First-principles data

gaseous RhS2, name: rhodium disulfide
functional: ωB97M-V//ωB97X-D3(BJ)
remark: not checked against measurements; a ground state's spin is unsure; a species has a lower, rearranged form
EA_v: 2.73 eV

gaseous YI, name: yttrium monoiodide
functional: ωB97M-V//ωB97X-D3(BJ)
remark: not checked against measurements; probably a little low, as the bonds to iodine come out too short
EA_v: 0.55 eV
anion vertical electron detachment energy (VEDE): 0.77 eV

gaseous (CF3CO)2O, name: trifluoroacetic anhydride
functional: B2GP-PLYP-D3(BJ)//ωB97X-D3(BJ)
remark: not checked against measurements
EA_v: 0.50 eV
anion vertical electron detachment energy (VEDE): 2.69 eV

gaseous TeI3, name: tellurium triiodide
functional: r2SCAN-D4//ωB97X-D3(BJ)
remark: not checked against measurements; probably a little low, as the bonds to iodine come out too short
EA_v: 2.74 eV
anion vertical electron detachment energy (VEDE): 3.53 eV

gaseous n-C3F7I, name: heptafluoro-1-iodopropane
functional: B2GP-PLYP-D3(BJ)//ωB97X-D3(BJ)
remark: not checked against measurements
EA_v: 0.12 eV
adiabatic electron affinity (EA_a): 1.48 eV

gaseous Re(O)Me, name: methyloxorhenium
functional: B2GP-PLYP-D3(BJ)//ωB97X-D3(BJ)
remark: not checked against measurements; spin-contaminated
EA_v: 1.04 eV

gaseous BBr3, name: boron tribromide
functional: PBE0-D3(BJ)//ωB97X-D3(BJ)
remark: not checked against measurements
EA_v: 0.42 eV
adiabatic electron affinity (EA_a): 0.96 eV
anion vertical electron detachment energy (VEDE): 2.00 eV

gaseous Nb(NtBu), name: (tert-butylimido)niobium
functional: CCSD(T)//ωB97X-D3(BJ)
remark: not checked against measurements; spin-contaminated
EA_v: 0.99 eV
adiabatic electron affinity (EA_a): 1.05 eV
anion vertical electron detachment energy (VEDE): 1.04 eV

gaseous Ru(NMe2), name: (dimethylamido)ruthenium
functional: PBE0-D3(BJ)//ωB97X-D3(BJ)
remark: not checked against measurements
EA_v: 0.57 eV
adiabatic electron affinity (EA_a): 0.62 eV
anion vertical electron detachment energy (VEDE): 0.61 eV

gaseous RuO3F, name: fluorotrioxoruthenium
functional: r2SCAN-D4//ωB97X-D3(BJ)
remark: not checked against measurements
EA_v: 2.66 eV
adiabatic electron affinity (EA_a): 3.26 eV

gaseous Mo(NtBu)F2, name: (tert-butylimido)difluoromolybdenum
functional: B2GP-PLYP-D3(BJ)//ωB97X-D3(BJ)
remark: not checked against measurements
EA_v: 1.22 eV
adiabatic electron affinity (EA_a): 1.30 eV

gaseous MoClI, name: chloroiodomolybdenum
functional: PBE0-D3(BJ)//ωB97X-D3(BJ)
remark: not checked against measurements; probably a little low, as the bonds to iodine come out too short
EA_v: 1.95 eV
anion vertical electron detachment energy (VEDE): 2.83 eV

gaseous IrCl, name: iridium monochloride
functional: B2GP-PLYP-D3(BJ)//ωB97X-D3(BJ)
remark: not checked against measurements; includes a large, rough spin-orbit shift
EA_v: 1.66 eV

gaseous SnHI2, name: hydridodiiodotin
functional: B2GP-PLYP-D3(BJ)//ωB97X-D3(BJ)
remark: not checked against measurements; probably a little low, as the bonds to iodine come out too short
EA_v: 2.53 eV
anion vertical electron detachment energy (VEDE): 3.58 eV

gaseous ZrI4, name: zirconium tetraiodide
functional: PBE0-D3(BJ)//ωB97X-D3(BJ)
remark: not checked against measurements; probably a little low, as the bonds to iodine come out too short
EA_v: 1.69 eV
anion vertical electron detachment energy (VEDE): 2.16 eV

gaseous CF2BrI, name: bromodifluoroiodomethane
functional: PBE0-D3(BJ)//ωB97X-D3(BJ)
remark: not checked against measurements
EA_v: 0.49 eV
adiabatic electron affinity (EA_a): 1.62 eV
anion vertical electron detachment energy (VEDE): 2.82 eV

gaseous WFCl3, name: trichlorofluorotungsten
functional: CCSD(T)//ωB97X-D3(BJ)
remark: not checked against measurements; spin-contaminated
EA_v: 1.38 eV

gaseous GeCl2I2, name: dichlorodiiodogermane
functional: PBE0-D3(BJ)//ωB97X-D3(BJ)
remark: not checked against measurements; probably a little low, as the bonds to iodine come out too short
EA_v: 1.47 eV
anion vertical electron detachment energy (VEDE): 3.32 eV

gaseous TiOI, name: iodooxotitanium
functional: B2GP-PLYP-D3(BJ)//ωB97X-D3(BJ)
remark: not checked against measurements; not a one-electron transition, so may not be a spectrum's first strong band; probably a little low, as the bonds to iodine come out too short
EA_v: 1.36 eV

gaseous NbI3, name: niobium triiodide
functional: r2SCAN-D4//ωB97X-D3(BJ)
remark: not checked against measurements; probably a little low, as the bonds to iodine come out too short
EA_v: 2.13 eV
anion vertical electron detachment energy (VEDE): 2.53 eV

gaseous Rh(OH), name: hydroxorhodium
functional: r2SCAN-D4//ωB97X-D3(BJ)
remark: not checked against measurements; not a one-electron transition, so may not be a spectrum's first strong band
EA_v: 1.07 eV

gaseous TaH, name: tantalum monohydride
functional: B2GP-PLYP-D3(BJ)//ωB97X-D3(BJ)
remark: not checked against measurements; a ground state's spin is unsure
EA_v: 0.60 eV
adiabatic electron affinity (EA_a): 0.65 eV

gaseous PtI, name: platinum monoiodide
functional: B2GP-PLYP-D3(BJ)//ωB97X-D3(BJ)
remark: not checked against measurements; includes a large, rough spin-orbit shift; probably a little low, as the bonds to iodine come out too short
EA_v: 2.35 eV
anion vertical electron detachment energy (VEDE): 2.38 eV

gaseous ScI2(OH), name: hydroxodiiodoscandium
functional: CCSD(T)//ωB97X-D3(BJ)
remark: not checked against measurements; probably a little low, as the bonds to iodine come out too short
EA_v: 1.19 eV
anion vertical electron detachment energy (VEDE): 1.61 eV

gaseous RhI2, name: rhodium diiodide
functional: B2GP-PLYP-D3(BJ)//ωB97X-D3(BJ)
remark: not checked against measurements; a ground state's spin is unsure; probably a little low, as the bonds to iodine come out too short
EA_v: 3.59 eV

gaseous TiI4, name: titanium tetraiodide
functional: ωB97M-V//ωB97X-D3(BJ)
remark: not checked against measurements; unsure, as CCSD(T) disagrees; probably a little low, as the bonds to iodine come out too short
EA_v: 3.00 eV
anion vertical electron detachment energy (VEDE): 3.65 eV

gaseous MoI, name: molybdenum monoiodide
functional: ωB97M-V//ωB97X-D3(BJ)
remark: not checked against measurements; probably a little low, as the bonds to iodine come out too short
EA_v: 1.18 eV
anion vertical electron detachment energy (VEDE): 1.44 eV

gaseous SnMe2I, name: iododimethyltin
functional: ωB97M-V//ωB97X-D3(BJ)
remark: not checked against measurements; probably a little low, as the bonds to iodine come out too short
EA_v: 1.69 eV
anion vertical electron detachment energy (VEDE): 2.84 eV

gaseous CrO2I2, name: diiododioxochromium
functional: CCSD(T)//ωB97X-D3(BJ)
remark: not checked against measurements; a large triples correction; probably a little low, as the bonds to iodine come out too short
EA_v: 3.19 eV

gaseous NiHI, name: hydridoiodonickel
functional: B2GP-PLYP-D3(BJ)//ωB97X-D3(BJ)
remark: not checked against measurements; probably a little low, as the bonds to iodine come out too short
EA_v: 2.95 eV
anion vertical electron detachment energy (VEDE): 3.19 eV

gaseous SiOFBr, name: bromofluorooxosilicon
functional: ωB97M-V//ωB97X-D3(BJ)
remark: not checked against measurements
EA_v: 0.47 eV
adiabatic electron affinity (EA_a): 1.73 eV
anion vertical electron detachment energy (VEDE): 2.99 eV

gaseous WCl5(SH), name: pentachloro(sulfanyl)tungsten
functional: B2GP-PLYP-D3(BJ)//ωB97X-D3(BJ)
remark: not checked against measurements; an electronic state is unsure
EA_v: 3.47 eV